DFT results

Crystal; Case; Functional; Remark; Result
the reaction CH3I* → CH3* + I* on Al-terminated Al3Ta(110); -; optB88-vdW//rev-vdW-DF2; the same calculation in rev-vdW-DF2 missed its lab check; "barrier height from the adsorbed reactant to the transition state 0.50 eV; apparent activation energy relative to the gas-phase reactant 0.00 eV"
the reaction Mo(NH3)Br2* → MoBr2* + NH3* on Mo/N-terminated β-Mo2N(001); -; rev-vdW-DF2; this method missed its lab check; barrier height from the adsorbed reactant to the transition state 0.85 eV
WOF(ads) → WF(ads) + O(ads) on Si-terminated tetragonal WSi2(112); -; RPBE//rev-vdW-DF2; -; barrier height from the adsorbed reactant to the transition state 1.12 eV
reaction Al(dmap)I2* → AlI2* + dmap* on Al/Ni-terminated NiAl(110); dmap: 1-dimethylamino-2-propoxide; optB88-vdW//rev-vdW-DF2; "the same calculation in rev-vdW-DF2 missed its lab check; a bond is so stretched that an adsorbate may be little more than its pieces; the barrier may be far too high, as the path may not begin at the reactant's lowest pose; DFT didn't follow the whole path"; barrier height from the adsorbed reactant to the transition state 0.95 eV
the reaction CH3CHCHC* → CH3CCHC* + H* on Rh(111); -; r2SCAN+rVV10//rev-vdW-DF2; "the same calculation in rev-vdW-DF2 missed its lab check; the slab's lower magnetic state isn't used"; barrier height from the adsorbed reactant to the transition state 0.50 eV
reaction Ti(C6H6)* → Ti* + C6H6* on Si-terminated C54-TiSi2(111); -; RPBE//rev-vdW-DF2; only an estimate, as no saddle converged; barrier height from the adsorbed reactant to the transition state 1.18 eV
SiH2N(C(CH3)(NCH(CH3)2))(CH(CH3)2)* dissociation on Si-terminated CoSi2(111) (forming SiHN(C(CH3)(NCH(CH3)2))(CH(CH3)2)* + H*); -; optB88-vdW//rev-vdW-DF2; the same calculation in rev-vdW-DF2 missed its lab check; barrier height from the adsorbed reactant to the transition state 0.61 eV
reaction Al(iPr-amd)Cl* → AlCl* + iPr-amd* on Al-terminated θ-CuAl2(001); iPr-amd: N,N'-diisopropylacetamidinate; RPBE//rev-vdW-DF2; -; barrier height from the adsorbed reactant to the transition state 0.55 eV
decomposition of chemisorbed or physisorbed CH2CHCHC to surface-bound CHCHCHC and H on Co/Si-terminated CoSi(100); -; optB88-vdW//rev-vdW-DF2; the same calculation in rev-vdW-DF2 missed its lab check; barrier height from the adsorbed reactant to the transition state 0.40 eV
SiBr3N(CH3)2(a) → SiBr2N(CH3)2(a) + Br(a) on the Si-terminated (10-12) face of NbSi2; -; RPBE//rev-vdW-DF2; the reactant is unbound in this method, so this means little; barrier height from the adsorbed reactant to the transition state 0.45 eV
Hf(NH3)_ads → Hf_ads + NH3_ads on Hf/N-terminated HfN(100); -; optB88-vdW//rev-vdW-DF2; "the same calculation in rev-vdW-DF2 missed its lab check; the program warned about an electronic state"; barrier height from the adsorbed reactant to the transition state 0.55 eV
the reaction Ta(N(CH3)2)2(NH2)* → Ta(N(CH3)2)2* + NH2* on N-terminated ε-TaN(10-11); -; optB88-vdW//rev-vdW-DF2; the same calculation in rev-vdW-DF2 missed its lab check; barrier height from the adsorbed reactant to the transition state 0.75 eV
reaction Ru(tmm)(CO)3* → Ru(CO)3* + tmm* on Ru(0001) precovered with 3.1 tmm per nm²; 1.59 nm² cell, tmm: trimethylenemethane; optB88-vdW//rev-vdW-DF2; "the same calculation in rev-vdW-DF2 missed its lab check on clean surfaces' barriers; only an estimate, as no saddle converged"; "barrier height from the adsorbed reactant to the transition state 2.77 eV; apparent activation energy relative to the gas-phase reactant 2.11 eV"
the reaction CHNH* → HCN* + H* on Si-terminated MnP-type RhSi(011) (axes b < a < c); -; RPBE//rev-vdW-DF2; -; barrier height from the adsorbed reactant to the transition state 1.47 eV
the reaction Pt(MeCp)(CH2)(CH3)2* → Pt(MeCp)(CH3)2* + CH2* on Pt(111); -; r2SCAN+rVV10//rev-vdW-DF2; the same calculation in rev-vdW-DF2 missed its lab check; barrier height from the adsorbed reactant to the transition state 0.20 eV
the reaction Ir(acac)3* → Ir(CH3C(O)CC(CH3)O)(acac)2* + H* on Ir(111) precovered with 5.0 O per nm²; 1.61 nm² cell, acac: acetylacetonate; rev-vdW-DF2; this method missed its lab check on clean surfaces' barriers; "barrier height from the adsorbed reactant to the transition state 0.67 eV; difference in gas-referenced transition-state energy between the covered and clean surfaces (covered − clean) 0.74 eV"